crystal & space group & system & theory & remark & result \\
\hline
reaction Ru(C6H6)(chd)* + O* → Ru(C6H6)* + cyclo[CH(O)CH2CH2CHCHCH]* on Ru(10-11) & - & chd: 1,3-cyclohexadiene & harmonic transition-state theory on optB88-vdW//rev-vdW-DF2 & the same calculation in rev-vdW-DF2 missed its lab check on barriers; the path may rise further; only an estimate, as no saddle converged & lg(k$_{f}$/s⁻¹) at 200 °C, site-normalised, unit coverages -1.2; lg(k$_{f}$/s⁻¹) at 300 °C, site-normalised, unit coverages 1.3; lg(k$_{f}$/s⁻¹) at 400 °C, site-normalised, unit coverages 3.2 \\
hexagonal AlTa$_{2}$C & P6$_{3}$/mmc, no. 194 & La$_{Ta}$ & RPBE on r2SCAN geometries & not checked against measurements & dissolution energy of La with elemental bulk La and Ta as reference states 3.00 eV \\
gaseous NHCl2 & - & name: dichloroamine & G0W0@ωB97X-D3(BJ)//ωB97X-D3(BJ) & - & binding energy of occupied level 1, counted from the highest, with levels of like energy grouped 10.5 eV; binding energy of occupied level 2, counted from the highest, with levels of like energy grouped 11.9 eV; binding energy of occupied level 3, counted from the highest, with levels of like energy grouped 12.6 eV; binding energy of occupied level 4, counted from the highest, with levels of like energy grouped 15.0 eV; binding energy of occupied level 5, counted from the highest, with levels of like energy grouped 16.4 eV; binding energy of occupied level 6, counted from the highest, with levels of like energy grouped 17.7 eV \\
Si(100)-(2×1), with one H on each dimer atom & - & etch step (*Si)2(*SiH)Si• + NF3(g) → (*Si)2(*SiH)SiF + NF2(g) (the dangling bond taking F from NF3), 1.18 nm² cell & HSE06-D3(BJ)//r2SCAN+rVV10 & its k-points omit Γ, so the gap may be too wide & vacuum-referenced energy of the slab's lowest unoccupied state after reaction and desorption of any volatile product -3.61 eV \\
In(OH)$_{2}$(H$_{2}$O)-OIn(OH)$_{2}$(H$_{2}$O) + 2 HF reaction (aqueous, In-O cleavage, In$_{2}$O$_{3}$ cluster model) & - & 1 M pre-complexed etchant, +3 explicit H2O, new metal-ligand bond forms first & ωB97M-V/C-PCM//B3LYP-D4 & this method missed its lab check; includes the metal's uptake of water; the metal may hold too few waters; forms with a further bridge, which can be much lower, were left out & ΔG(separated reactants → reactant complex) at 25 °C -115.6 kJ mol⁻¹; Gibbs free energy of the first transition state (In-F bond formation) relative to the separated reactants at 25 °C -102.1 kJ mol⁻¹; relative free energy ΔG of IM1 at 25 °C (bond still intact, new ligand other than water at the metal centre, separated reactants taken as zero) -145.3 kJ mol⁻¹; G$_{rel}$(TS2) at 25 °C (In–F bond making, isolated reactants = 0) -102.9 kJ mol⁻¹; relative Gibbs energy ΔG of INT2 (bond uncleaved, incoming non-water group bound to the metal, 25 °C, separated reactants as zero) -152.2 kJ mol⁻¹; Gibbs energy ΔG of the In–O bond-breaking transition state TS3 at 25 °C referenced to infinitely separated reactants -103.8 kJ mol⁻¹ \\
cubic C & Fd$\bar{3}$m, no. 227 & C$_{i}$-As$_{C}$ associate, ground-state structure at each charge state q & r²SCAN & - & relaxation volume (charge state -1, electron reservoir at the VBM) 21.5 Å3; ΔV$_{rel}$ (q = -1, E$_{F}$ = E$_{C}$) 20.7 Å3; lowest (most negative or least positive) strain derivative of the formation energy among defect orientations, (001) biaxial tension, charge state -1, Fermi level at the valence band maximum -1324 meV/%; largest (most positive) strain derivative of the formation energy among defect orientations, (001) biaxial tension, charge state -1, Fermi level at the valence band maximum -597 meV/%; strain derivative of the defect formation energy for uniaxial stress along [110] (tensile strain positive), charge state -1, E$_{F}$ at the VBM, minimum over defect orientations -727 meV/%; formation energy change per unit tensile strain under [110] uniaxial stress, highest value over orientations, q = -1, E$_{F}$ at the valence band maximum -250 meV/% \\
the reaction CH4* → CH3* + H* on Si-terminated IrSi(011) (axes b < a < c) precovered with 8.9 CH3 per nm² & - & 1.57 nm² cell & RPBE//rev-vdW-DF2 & not checked against measurements; the layer rearranges into a lower form than its reference; the layer has a lower arrangement that the search missed & reaction energy relative to isolated adsorbed species, without coadsorbate interactions 1.38 eV \\
O-vacancy defect near the interface of an amorphous HfO$_{2}$ film on amorphous SiO$_{2}$ & - & 0.8 Å into the a-SiO$_{2}$ from interface 1 & TASK & one site in one model; a metastable level in HSE06; a nearby site is lower; a lower state of another sort isn't counted; the same calculation in HSE06 missed its lab check & E(+2/+1) − E$_{V}$, with E$_{V}$ of amorphous HfO$_{2}$ 1.91 eV \\
a Si dangling bond (backed by three N) with As in place of the Si near the interface of Si3N4 on the polar faces of GaN & - & 5.1 Å into the amorphous Si3N4 from interface 2, the N face, (000-1), of GaN against Si3N4 & HSE06 & one site in one model; shallow levels aren't counted & lowest-energy charge state with the Fermi level at the GaN valence band edge 0.00 e; equilibrium charge state with E$_{F}$ at the conduction band edge of GaN -1 e \\
clean MgO(100) surface & - & ordered monolayer of the sulfonic acid C6H6O3S (R-SO3H → RSO3* + H*, R = phenyl, H* on a surface anion), Γ = 3.25 molecules nm⁻², 2/cell & r2SCAN+rVV10 on rev-vdW-DF2 geometries & not checked against measurements & reaction energy per molecule relative to the uncoated surface and gas-phase molecules (negative = favorable) -2.55 eV \\
a-InGaO (In:Ga = 2:1) & - & In atom (bonded to 5 O; 3.63 Å from the defect) at an O vacancy holding two H (charge +2; as one H on metal and a hydroxyl; the missing O was bonded to 1 In and 2 Ga; nearest metals Ga at 2.0 Å, Ga at 2.1 Å, In at 2.4 Å, In at 3.0 Å and Ga at 3.7 Å) & r²SCAN & such values missed their lab check, which had only other elements; a learned potential made the glass & ¹¹⁵In quadrupolar coupling constant C_Q -165 MHz; asymmetry parameter of the nuclear quadrupole interaction 0.86 \\
cubic Y$_{2}$O$_{3}$ & Ia$\bar{3}$, no. 206 & O$_{i}$, charge +2, C1 symmetry, local vibrational mode: the highest of 2 & r²SCAN & its lab check passed, but had no case like this & harmonic vibrational frequency 868 1/cm; harmonic frequency ω with the defect oxygen atom labeled as ¹⁸O instead of ¹⁶O 842 1/cm \\
a free-standing (110) film of 6 cation layers cut from tetragonal (P42/nmc) HfO2 & - & indexed on a 3.6 × 3.6 × 5.2 Å cell, with 2 NH3 taken up on each face per 26 Å² cell & r2SCAN+rVV10 & not checked against measurements; it may have no barrier to the lower form; the bare film was held to its symmetry; only metastable & reaction energy per NH$_{3}$ taken up by the bare film (negative if exothermic) -1.049 eV \\
Sc at the Σ5 (210)[001] symmetric tilt grain boundary in bcc Mo & - & one solute atom per 0.89 nm² & r²SCAN & not checked against measurements & FS segregation energy with the solute in its most stable site on either fracture surface, substitutional site in bulk Mo as zero (negative = bound) -1.70 eV \\
the aqueous cleavage of the Ga-O bond of Ga(OH)F(H2O)-OGa(OH)2(H2O) (a cluster model of Ga2O3) by H2O2 (keeping its O-O bond) & - & 3 further explicit waters, etchant at 1 mol/L, a path on which the metal first binds the new group & B3LYP-D4/C-PCM & this method missed its lab check; the metal has fewer neighbors than in many solids, so may react far more easily than its film; the metal may hold too few waters; ωB97M-V's barriers on metals are below measured ones; forms with a further bridge, which can be much lower, were left out & Gibbs free energy increase at 25 °C between the two points that define the ωB97M-V barrier 33.4 kJ mol⁻¹ \\
(2×1) phase of Cl-covered Ge(001) & - & reaction AsH3(g) + Cl* → AsH2* + HCl(g) (exchange with a surface group; the two bonds swap partners) at a surface Sn atom next to Ge, periodic surface cell, 2.56 nm² & r2SCAN+rVV10 & - & d(As–Sn) at the TS (bond formed) 2.63 Å; d(H–Cl) at the TS (bond formed) 1.86 Å; TS bond length of the As–H bond that is cleaved 1.58 Å; TS bond length of the Sn–Cl bond that is cleaved 3.77 Å; lower bound on the imaginary mode frequency at the first-order saddle point 314 1/cm \\
α-cristobalite SiO2(101) with 4.9 single silanols per nm² & - & band of the antisymmetric Si-C stretch of CH3 bonded to Si (mixed with the rock of CH3 bonded to Si; skeletal bend at Si bonded to two C, N and O; one mode per cell) at the reacting site after the step O-H* + SiMe3(NC4H8) → O-SiMe2(NC4H8)* + CH4, 1.6 nm² cell & rev-vdW-DF2 & such values missed their lab check in r2SCAN+rVV10; the product may have lower forms & harmonic frequency 788 1/cm \\
hexagonal Os & P6$_{3}$/mmc, no. 194 & K$_{Os}$ & RPBE on r2SCAN geometries & not checked against measurements & K defect formation energy (reference: elemental bulk K) 8.02 eV \\
O-substituted TiN(100) (5.6 O per nm² on N sites), initially bare & - & recoil ejection of Ti from the surface, Ti kicked along the outward surface normal, bonded by 3 Ti-N and 2 Ti-O bonds, 0.27 Å beneath the topmost atom, 0.71 nm² supercell, T = 0 K & PBEsol on r2SCAN geometries & not checked against measurements; the free atom's calculated spin isn't the real one's & vertical dissociation energy for removing a neutral titanium atom at fixed geometry 9.33 eV \\
amorphous In-Ga-Zn-O (In:Ga:Zn = 2:2:1) & - & O atom (bonded to 1 In and 2 Ga; 2.73 Å from the defect) at interstitial H (charge -1; as a hydroxyl; nearest metals In at 2.6 Å, Ga at 2.7 Å, In at 2.8 Å, Ga at 2.8 Å and In at 2.8 Å) & r²SCAN & not checked against measurements; a learned potential made the glass; metals trap two of the electrons, and in HSE06 such forms are almost never as stable as charge +1; includes a lasting rearrangement of the glass; without the cell's charged background, about 0.2 eV higher per unit of positive charge; with the core hole its sign may differ & O 1s binding energy shift in the initial-state approximation, relative to the O mean in the pristine film 0.14 eV; initial-state O 1s core-level binding energy shift relative to the same atom in the defect-free structure -0.10 eV \\
C on O's site with added H near the interface of amorphous Al2O3 on β-Ga2O3(-201) & - & at a depth of 0.8 Å inside the β-Ga$_{2}$O$_{3}$, measured from interface 1 & HISS & one site in one model; a metastable level in HSE06; the passivant doesn't stay bonded at the defect; the defect moves or rebonds away from this site; includes a wider rearrangement of the stack; an unsure charge correction; the same calculation in HSE06 missed its lab check & (+6/+5) trap energy level above the β-Ga$_{2}$O$_{3}$ valence band (E$_{T}$ − E$_{V}$) 1.79 eV \\
surface reaction CH$_{2}$C(C)NH$_{2}$_ads → CHC(C)NH$_{2}$_ads + H_ads on CoSi$_{2}$(110), Co/Si termination & - & - & harmonic transition-state theory on RPBE//rev-vdW-DF2 & - & 200 °C forward rate constant, log10(k/s⁻¹) 11.5; 300 °C forward rate constant, log10(k/s⁻¹) 12.0; 400 °C forward rate constant, log10(k/s⁻¹) 12.3; base-10 logarithm of the per-site reverse rate constant in s⁻¹ at 300 °C and unit coverages 9.4 \\
the gas-phase reaction Al(acac)Cl2 → Al(CH3)Cl2 + CH3C(O)CHCO & - & acac: acetylacetonate & transition-state theory on r2SCAN-D4//PBE0-D3(BJ) with Lindemann falloff & the same calculation in ωB97M-V missed its lab check on main-group rates; the saddle lies below the separated products; a bond opens before this saddle, over an unknown barrier & log10(k$_{max}$ / s⁻¹) at 300 °C in 100 Pa N$_{2}$, with k$_{max}$ an upper bound on the rate constant -11.3 \\
amorphous In-Ga-Zn-O (In:Ga:Zn = 3:1:2) & - & O atom (neighbours Zn at 2.02 Å (which has 4 O), In at 2.10 Å (5 O), In at 2.17 Å (5 O), Zn at 2.39 Å (5 O)), quenched sample no. 5, free of defects, convolved with a 1 eV broadening function, energies calibrated on the observed peak of ZnO & r2SCAN with a full core hole & such values missed their lab check; a learned potential made the glass & oxygen K-edge photoabsorption onset (defined by σ reaching 0.25 Mb) 530.95 eV; centre of gravity of the oxygen K-edge X-ray absorption spectrum over 528–548 eV 538.25 eV; O K-edge XAS peak position (1st of 2 peaks) 532.8 eV; position of the 2nd of 2 oxygen K-edge absorption peaks 535.0 eV \\